DFT results

Within r²SCAN ΔSCF on r²SCAN+rVV10 geometries, a surface O atom (bonded to 2 Ga and In, and to In of the adsorbate; 2.7 Å below the adsorbate-free surface's top heavy atom) beside the adsorbed product of the step O-InCl2* + H2O → O-InCl(OH)* + HCl (earlier: InCl3 monomer binds at O-H and loses Cl as HCl) on amorphous InGaZnO4 with 6.9 OH per nm² (coverage 0.86 per nm²) (remark: its lab check passed, but had no case like this; one small patch, and a learned potential made the glass; the surface is metastable, as it has a lower form; the product may have lower forms) is found to have an O 1s binding energy (referenced to the vacuum level of the adsorbate-free surface, calibrated to one measured line) of 535.23 eV, an O 1s chemical shift referenced to the substrate's own O 1s line of 0.68 eV, an initial-state component of the O 1s binding energy shift with respect to the substrate line of 0.50 eV and a relaxation contribution to the O 1s chemical shift with respect to the substrate peak of 0.18 eV.
An O atom (bonded to 1 Ti at 1.92 Å and 2 Zr at 2.02 to 2.27 Å; 2.8 Å from the defect's centre; 2.1 Å into the monoclinic ZrO2(010) from the electrode's outer plane) at C on N's site (in the electrode's outer plane) in a stack of monoclinic ZrO$_{2}$(010) sandwiched between TiN(001) electrodes with an excess of 5.5 O atoms/nm² was studied in PBEsol ΔSCF on r²SCAN geometries (remark: atoms' shifts narrowly missed their lab check; one small model of the interface; the oxide's binding energies are probably too high), where its O 1s BE (vs. E$_{F}$, calibrated to one measured line) equals 530.04 eV.
Within r²SCAN ΔSCF on r²SCAN+rVV10 geometries, a surface O atom (bonded to 2 Hf, and to N of the adsorbate; 0.3 Å below the adsorbate-free surface's top heavy atom) beside intact adsorbed N2O on bare (001) surface of monoclinic HfO$_{2}$ (surface coverage 0.95 nm⁻²) (remark: its lab check passed, but had no case like this; the surface is metastable, as it has a lower form) is found to have an O 1s binding energy (referenced to the vacuum level of the adsorbate-free surface, calibrated to one measured line) of 538.06 eV, an O 1s chemical shift referenced to the substrate's own O 1s line of 2.01 eV, an initial-state component of the O 1s binding energy shift with respect to the substrate line of 1.67 eV and a relaxation contribution to the O 1s chemical shift with respect to the substrate peak of 0.34 eV.
Within PBEsol ΔSCF on r²SCAN geometries, an O atom (bonded to 2 Zr at 2.13 to 2.31 Å and 2 Hf at 2.17 to 2.30 Å; 3.5 Å from the defect's centre; 4.1 Å into the orthorhombic Hf0.5Zr0.5O2 from the electrode's outer plane that the polarization points away from) at interstitial H (1.5 Å into the orthorhombic Hf0.5Zr0.5O2 from the electrode's outer plane that the polarization points away from) in a stack of orthorhombic Hf0.5Zr0.5O2 between W(001) electrodes (remark: atoms' shifts narrowly missed their lab check; one small model of the interface; the oxide's binding energies are probably too high) is found to have an O 1s BE (vs. E$_{F}$, calibrated to one measured line) of 531.15 eV.
Within HSE06 ΔSCF on r²SCAN+rVV10 geometries, a surface O atom (bonded to H and Sn, and to In of the adsorbate; donating an H bond to O; 0.1 Å above the adsorbate-free surface's top heavy atom) beside the adsorbed product of the step O-InMe2* + H2O → O-InMe(OH)* + CH4 (earlier: InMe3 binds at O-H and loses Me as CH4) on SnO$_{2}$(110) (rutile), hydroxylated, with 4.7 terminal OH/nm² and 4.7 bridging OH/nm² (surface coverage 0.78 nm⁻²) (remark: its lab check passed, but had no case like this; the product may have lower forms) is found to have an O 1s binding energy (referenced to the vacuum level of the adsorbate-free surface, calibrated to one measured line) of 537.43 eV and an O 1s chemical shift referenced to the substrate's own O 1s line of 1.40 eV.
An O atom (bonded to 3 W of the surface) of reacted HCOOH (split into CH2O (on W) and O (on W)) on W(110), with half a layer of O in threefold hollows (2×1) (coverage 0.88 per nm²) was studied in PBEsol ΔSCF on r²SCAN+rVV10 geometries (remark: its lab check passed, but had no case like this; other products may be lower), where its O 1s binding energy (referenced to the Fermi level, calibrated to one measured line) equals 530.59 eV.
A surface O atom (bonded to 2 Ti, and to O of the adsorbate; 0.1 Å above the adsorbate-free surface's top heavy atom) beside adsorbed atomic O on bare, unpassivated (101) surface of the anatase polymorph of TiO$_{2}$ (surface coverage 0.86 nm⁻²) was studied in PBEsol ΔSCF on r²SCAN+rVV10 geometries, where its O 1s binding energy (referenced to the vacuum level of the adsorbate-free surface, calibrated to one measured line) equals 538.20 eV and its O 1s chemical shift referenced to the substrate's own O 1s line equals 2.53 eV.
Within HSE06 ΔSCF on r²SCAN+rVV10 geometries, an O atom (in ClOV; bonded to V; accepting an H bond from O) of the adsorbed product of the step O-VOCl2* + H → O-VOCl* + HCl (earlier: VOCl3 binds at O-H and loses Cl as HCl) on α-cristobalite SiO$_{2}$(101) slab with single (Q3) silanols at a coverage of 4.9 nm⁻² (surface coverage 0.61 nm⁻²) (remark: its lab check passed, but had no case like this; the product may have lower forms) is found to have an O 1s binding energy (referenced to the vacuum level of the adsorbate-free surface, calibrated to one measured line) of 536.82 eV and an O 1s chemical shift referenced to the substrate's own O 1s line of -1.13 eV.